Computed values

[DFT (PBEsol)] Li-Ta-Ru-Sn compound LiTaRuSn (space group No. 216): formation energy = -0.37 eV/atom
[DFT (r2SCAN)] lanthanum titanium tin carbide (LaTi2SnC) (space group No. 123): formation energy = -0.37 eV/atom
[hybrid DFT (HSE06)] pyrite-type RuS2 (space group Pa-3), at 3 GPa: calculated band gap = 1.76 eV; vs lab value: RuS2 (Pa-3) at ambient pressure: band gap = 1.4 eV
[DFT (PBEsol)] Zn2TiSnO6 (space group R3), on the lattice of Zn2HfSnO6: lowest optical phonon at the zone centre (negative if imaginary) = 71.60 cm⁻¹
[PET-MAD-S 1.6+D3(BJ) (machine-learned potential)] cadmium mercury zinc selenide (CdHgZn2Se4) (space group No. 160) (remark: without LO-TO splitting): highest zone-center phonon frequency = 230 cm-1
[rSCAN] In2AlNAs2 (space group No. 156): volume = 21.8 Å³/atom
[DFT (PBEsol)] Cu4Zn2SiGeS8 (space group No. 6): calculated band gap = 0.79 eV
[DFT (PBEsol)] lead lanthanum sulfide (Pb2LaS3) (space group No. 164): volume = 26.2 Å³/atom
[evGW@r2SCAN] InAl3P2Sb2 (space group No. 35): calculated smallest direct gap = 1.245 eV
[hybrid DFT (HSE06)] gallium aluminum phosphide (GaAl2P3) (space group No. 21): calculated smallest direct gap = 2.308 eV
[DFT (PBEsol)] Ga4Al2N4SbP (space group Cm), +3% biaxial strain in the (100) plane, other dimensions held: density of states within about 0.4 eV of the Fermi level = 0.160 states/eV per atom, energy relative to the unstrained cell = 24.21 meV/atom, mean in-plane stress, positive in tension = 8.350 GPa
[r2SCAN+SOC] Cu-Ag compound Cu5Ag (space group No. 216): formation energy = 0.13 eV/atom
[MACE-MPA-0 (machine-learned potential)] MgHg4O5 (space group I-4): volume = 17.1 Å³/atom
[hybrid DFT (HSE06)] CaAuAs (space group P-6m2): volume = 22.9 Å³/atom
[DFT (PBEsol)] Ag-Al compound Ag2Al (space group No. 8) (remark: without LO-TO splitting): highest zone-center phonon frequency = 261 cm-1
[DFT (r2SCAN)] SrRu2BGe2 (space group No. 123): formation energy = -0.48 eV/atom